Calculated properties

Formula; Symmetry; Case; Method; Remark; Result
dissociation step *MoO2(CH3)Br → *MoO2Br + *CH3 on the (321) facet of Mo; -; -; harmonic transition-state theory on optB88-vdW//rev-vdW-DF2; "the same calculation in rev-vdW-DF2 missed its lab check on barriers; further bonds break past the saddle"; "log10 of the forward rate constant in s⁻¹ (200 °C) 9.1; log10 of the forward rate constant in s⁻¹ (300 °C) 9.8; log10 of the forward rate constant in s⁻¹ (400 °C) 10.3; log10 of the backward rate constant in s⁻¹ (300 °C, per site at unit coverages) 2.7"
gas-phase reaction InMe2(SiMe3) → InMe2 + SiMe3; -; -; a collision-limit estimate on PBE0-D3(BJ); not checked against measurements; "log10 of an upper bound on the high-pressure rate constant in s⁻¹ (200 °C) -8.9; log10 of an upper bound on the high-pressure rate constant in s⁻¹ (300 °C) -4.2; log10 of an upper bound on the high-pressure rate constant in s⁻¹ (400 °C) -0.8"
rutile TiO2 with 2 Al_Ti and 1 V_O per 16-f.u. cell; -; lowest arrangement found, (001) film at -2% biaxial strain, space group Fmm2, the ideal rutile cell's axes a ≤ b; PBEsol on r2SCAN+rVV10 geometries; "not checked against measurements; the rutile cell can't hold a distortion that may lower it"; "mean Born effective charge of O along a -2.81 e; mean Born effective charge of O along b -2.81 e; mean Born effective charge of O along c -3.42 e"
the aqueous cleavage of the Si-H bond of SiF3-H by F⁻; -; 3 further explicit waters, etchant at 1 mol/L, associative path; ωB97M-V/SMD//B3LYP-D4; "this method missed its lab check; no saddle was found, so a constrained structure stands in for it"; Gibbs energy of the first transition state relative to the separated reactants (Si-F forms, 25 °C) 30.8 kJ/mol
TiSi; Pnma; Pt on Ti's site; RPBE; not checked against measurements; "formation energy relative to that of Pt's most stable site (extreme Ti-rich limit, where a native defect costs no energy) 4.06 eV; formation energy relative to that of Pt's most stable site (extreme Si-rich limit, where a native defect costs no energy) 0.00 eV; formation energy relative to that of Pt's most stable site (chemical potentials midway between their two extremes) 0.86 eV"
alpha-Ta5Si3; I4/mcm; r2SCAN structure; HSE06 + Boltzmann transport with a constant mean free path; the same calculation in r2SCAN missed its lab check; "ordinary weak-field Hall coefficient at 295 K (negative if electron-like) (field along a) -4.09 ×10⁻¹⁰ m³/C; ordinary weak-field Hall coefficient at 295 K (negative if electron-like) (field along c) -5.53 ×10⁻¹⁰ m³/C; ordinary weak-field Hall coefficient at 295 K (negative if electron-like) (averaged over directions) -4.57 ×10⁻¹⁰ m³/C"
D022 Al3Ta; I4/mmm; r2SCAN structure; PBEsol + Boltzmann transport with a constant relaxation time; "the same calculation in r2SCAN missed its lab check on Hall coefficients for a constant mean free path; the mean Hall coefficient's sign depends on the scattering that is assumed"; "ordinary weak-field Hall coefficient at 295 K (negative if electron-like) (field along a) -46.5 ×10⁻¹⁰ m³/C; ordinary weak-field Hall coefficient at 295 K (negative if electron-like) (field along c) 30.8 ×10⁻¹⁰ m³/C; ordinary weak-field Hall coefficient at 295 K (negative if electron-like) (averaged over directions) -20.7 ×10⁻¹⁰ m³/C"
Sn at the coincidence interface of Cu(111) with O-terminated α-Al2O3(0001); -; one solute atom per 0.72 nm², matched at 13:4 surface cells, rotated by 13.9°, Al2O3 strained by -4.2% and -4.2%; r2SCAN; "not checked against measurements; an idealized interface, with no sites tried inside the Al2O3; the host has moments that may be an artifact; a lower, rearranged form isn't counted; the conductor would break within itself first; the fracture surfaces are metastable; the bare oxygen-rich face may have a lower form"; free-surface segregation energy from a substitutional site in bulk Cu (negative if bound) (solute on the Cu fracture surface) -1.99 eV
Ir; Fm-3m, cubic; Br_i diffusion; PBEsol + harmonic transition-state theory on rescaled r2SCAN geometries and vibrations; "not checked against measurements; the small cell strains the interstitial, raising its energy; the small cell strains the saddle, raising its energy; most of the impurity would be trapped at vacancies, so a measured diffusivity would be lower"; "log10 of the diffusivity in m²/s (100 °C) -23.1; log10 of the diffusivity in m²/s (400 °C) -15.4; log10 of the diffusivity in m²/s (800 °C) -11.9; activation energy of diffusion (Arrhenius slope at 400 °C) 1.28 eV; log10 of the diffusion prefactor D0 in m²/s (400 °C) -5.9"
pair of neutral O and In atoms in vacuum; -; lowest electronic state found, relative to the separate atoms; scalar-relativistic LDA; not checked against measurements; interaction energy (1.8 Å apart) -4.870 eV
WC (tungsten carbide); P-6m2, hexagonal; O randomly substituted for C, 11.8 per 100 lattice sites, or 24% of the C sites; LDA on PBEsol geometries; -; density of states at the Fermi level 0.35 states/(eV atom)
dimerized (100) face of Si0.5Ge0.5 (2×1 reconstruction, every dimer atom singly Cl-terminated); -; reaction Cl* + AsH3 → AsH2* + HCl, 1.22 nm² cell; r2SCAN+rVV10; one random arrangement of the alloy; length of the new As-Si bond in the product 2.37 Å
rock-salt AlN co-doped with 16.7 at.% Zn and 16.7 at.% Si (cation basis); -; stress-free, one quasi-random Al32Zn8Si8N48 cell; r2SCAN+rVV10; -; "effective coordination number of Al 5.9; mean bond length of Al 2.024 Å; effective coordination number of Si 5.8; mean bond length of Si 1.928 Å; effective coordination number of Zn 5.9; mean bond length of Zn 2.114 Å"
CHCOH on the (111) surface of rhodium; -; -; RPBE//rev-vdW-DF2; the same calculation in rev-vdW-DF2 missed its lab check on binding energies; "harmonic free energy of adsorption at 10 Pa (200 °C) -1.25 eV; harmonic free energy of adsorption at 10 Pa (300 °C) -0.97 eV; harmonic free energy of adsorption at 10 Pa (400 °C) -0.69 eV"
amorphous InGaZnO4 (cooled at 270 K/ps); -; "O atom (bonded to 1 In, 2 Ga and 1 Zn; 3.75 Å from the defect) at interstitial H (charge -1; as a hydroxyl; nearest metals Ga at 2.2 Å, In at 2.6 Å, In at 2.6 Å, Zn at 2.9 Å and In at 3.4 Å)"; HSE06 on r2SCAN geometries; "such values missed their lab check; a learned potential made the glass; it may ionize in a larger cell; metals trap two of the electrons, and in HSE06 such forms are almost never as stable as charge +1"; quadrupole coupling C_Q of ¹⁷O -1.75 MHz
gaseous ZrEt4; -; name: tetraethylzirconium; ωB97M-V without VV10//ωB97X-D3(BJ); not checked against measurements; mean static electronic polarizability 22.3 Å³
gas-phase ion-pair formation e⁻ + NbF4(NHMe) → NbF3(NHMe)⁺ + F⁻ + e⁻; -; -; ωB97M-V//ωB97X-D3(BJ); not checked against measurements; thermochemical threshold energy at 0 K 9.18 eV
gaseous WCp(CO)2⁻; -; triplet, anion of: dicarbonyl(cyclopentadienyl)tungsten; ωB97X-D3(BJ); a ground state's spin is unsure; "lowest Hirshfeld spin population on one carbonyl ligand 0.21; highest Hirshfeld spin population on one carbonyl ligand 0.41"
gas-phase reaction Sc(iPrCp)3 → Sc(iPrCp)2 + iPrCp; -; -; r2SCAN-D4//PBE0-D3(BJ); not checked against measurements; bond dissociation enthalpy at 298 K 286.0 kJ/mol
gaseous Si(OCH2)(OCH3)2(CH2CH2CH3); -; -; ωB97X-D3(BJ); -; dipole moment 1.43 D
TaN(001)/amorphous Al2O3/TaN(001) with an excess of 4.8 O atoms nm⁻²; -; "O atom (bonded to 1 Al at 1.73 Å and 1 Ta at 1.85 Å with an angle of 129°; 1.9 Å into the amorphous Al2O3 from the electrode's outer plane) in a stack"; r2SCAN ΔSCF; "atoms' shifts narrowly missed their lab check; one small model of the interface; the stack has a lower, rebuilt form; the shift's zero is unsure by a few tenths of an eV"; core-level O 1s binding-energy shift (relative to the mean line 3 to 5.5 Å from the metal in the amorphous Al2O3) -1.56 eV
m-ZrO2; -; Ru_Zr defect, with the pure elements as reservoirs; HSE06; "a hybrid suits this metal reservoir poorly; not checked against measurements"; "formation energy with Fermi level in mid gap 8.87 eV; most stable charge with Fermi level in mid gap 0.00 e; formation energy with Fermi level at valence band top (charge +2) 6.43 eV; formation energy with Fermi level at valence band top (charge +1) 6.95 eV; formation energy with Fermi level at valence band top (charge 0) 8.87 eV; formation energy with Fermi level at valence band top (charge -1) 11.62 eV"
Al3Ti intermetallic; I4/mmm, tetragonal; H_i defect, D022 structure; LAK + defect scattering theory; not checked against measurements; residual resistivity in the dilute limit (averaged over directions) 1.27 μΩ cm per at.%
RuAl; Pm-3m; in shear on (112) along [-1-11], other stresses relaxed; r2SCAN; -; true shear stress (at 21% shear strain) 17.0 GPa
anatase TiO2 co-doped with 1 Ga and 1 P on Ti sites per 8 formula units; -; lowest arrangement found, stress-free; PBEsol; "the same calculation in r2SCAN+rVV10 missed its lab check; these methods wrongly put other TiO2 phases below rutile"; energy relative to the rutile phase -40.8 meV per formula unit
Si(001)/SiO2/HfO2 stack on the silicon substrate; -; interface 3, the second interface of SiO2 with HfO2; TASK; "one small model of the interface; the same calculation in HSE06 missed its lab check"; "valence band offset (VBM of amorphous SiO2 less that of amorphous HfO2) -0.66 eV; conduction band offset (CBM of amorphous HfO2 less that of amorphous SiO2) -2.52 eV"
the gas-phase reaction Hf(NEtMe)(OMe)3 → HfH(OMe)3 + MeN=CHMe; -; -; PBE0-D3(BJ); not checked against measurements; "reaction enthalpy at 298 K 173.2 kJ/mol; reaction entropy at 298 K and 1 bar 160 J/(mol K)"
dissociative electron attachment to gas-phase AsF3 yielding AsF2⁻ + F; -; -; B2GP-PLYP-D3(BJ)//ωB97X-D3(BJ); not checked against measurements; thermochemical threshold energy at 0 K 3.85 eV
product complex (PC) of HfI4(g) + Si(NH2)3(g) → HfI3(g) + SiI(NH2)3(g); -; "doublet; second reactant: a molecular model of a K centre, which is a threefold Si with an unpaired electron; surface modeled: silicon nitride"; ωB97X-D3(BJ); -; "Hf-I distance (bond that the reaction breaks) 4.87 Å; Hf-I Mayer bond order (bond that the reaction breaks) 0.00; Si-I distance (bond that the reaction forms) 2.41 Å; Si-I Mayer bond order (bond that the reaction forms) 1.20"
dissociative electron attachment to gas-phase MoO2Br yielding Br⁻ and MoO2; -; -; B2GP-PLYP-D3(BJ)//ωB97X-D3(BJ); not checked against measurements; thermochemical threshold energy at 0 K 0.83 eV
W cluster of 4 atoms on the hydroxylated α-Al2O3(0001) surface, with 15.3 bridging OH per nm²; -; unreacted with the surface; PBEsol; "the same calculation in r2SCAN+rVV10 missed its lab check; may include a change of the surface itself; rests on an intact structure that is metastable against reacting with the surface; the flat form isn't level"; energy of the heaped or upright form less the flat-lying form -0.77 eV
Al; Fm-3m, cubic; freestanding 2.99-nm-thick (100)-oriented thin film, 15 atomic layers, 300 K, current along [011], by projection on atomic spheres; r2SCAN; -; "share of the ballistic conductance (layer 1 from the top) 7.9 %; share of the ballistic conductance (layer 2 from the top) 6.2 %; share of the ballistic conductance (layer 3 from the top) 6.9 %; share of the ballistic conductance (layer 4 from the top) 6.6 %; share of the ballistic conductance (layer 5 from the top) 6.3 %; share of the ballistic conductance (layer 6 from the top) 6.5 %"